{"compound": "CuAu-I-type MnPt", "system": "(100) biaxial strain, ε_∥ = +3%, ε_⊥ = 0", "method": "DFT (PBEsol)", "remark": "doubtful: the run may have ended in a false, metastable or unconverged electronic or spin state", "density of states within about 0.4 eV of the Fermi level [states/eV per atom]": 0.590}
{"compound": "orthorhombic AlCo2CuGaTi", "space_group": "Amm2, #38", "method": "mBEEF", "density of states within about 0.4 eV of the Fermi level [states/eV per atom]": 0.573}
{"compound": "trigonal C8NbSi7", "space_group": "P3m1, #156", "method": "HSE06 hybrid DFT", "density of states within about 0.4 eV of the Fermi level [states/eV per atom]": 0.095}
{"compound": "cubic Al3Ir8Mg4Si", "space_group": "Pm-3m, #221", "method": "r2SCAN+rVV10", "remark": "doubtful", "density of states within about 0.4 eV of the Fermi level [states/eV per atom]": 0.227}
{"compound": "orthorhombic GeMgSe3", "space_group": "Pnma, #62", "method": "SG4", "density of states within about 0.4 eV of the Fermi level [states/eV per atom]": 0.338}
{"compound": "tetragonal NiP2Si", "space_group": "P-4m2, #115", "system": "C222 atomic arrangement", "method": "r2SCAN meta-GGA", "density of states within about 0.4 eV of the Fermi level [states/eV per atom]": 0.396, "energy relative to the P-4m2 order [meV/atom]": 0.000}
{"compound": "γ-O5Ti3", "space_group": "C2/c, #15", "method": "GFN1-xTB (tight binding)", "density of states within about 0.4 eV of the Fermi level [states/eV per atom]": 1.382}
{"compound": "cubic Ga12Y", "space_group": "Fm-3m, #225", "method": "HSE06 hybrid DFT", "density of states within about 0.4 eV of the Fermi level [states/eV per atom]": 0.140}